First-principles data

## In3Ga2Sn2 [C2/m], (100) surface, 10.2 Å film
r²SCAN+SOC results
surface energy γ: 0.43 J/m^2

## Pt5PdCu6 [P2/m], (001) surface, 6.5 Å film
MACE-MPA-0 (machine-learned potential) results
surface energy γ: 1.34 J/m^2